Calculated properties

[HSEsol+SOC] BaIrNiAs2 (space group I-4m2): computed electronic band gap = 0.0 eV
[DFT-r2SCAN] BaRhO6I (space group P312): minimum optical phonon frequency ω_min at the Γ point (imaginary modes negative) = 93.18 cm⁻¹, orientationally averaged electronic relative permittivity εr,∞ = 4.323, mean long-wavelength refractive index = 2.079, birefringence (ne − no) = -0.434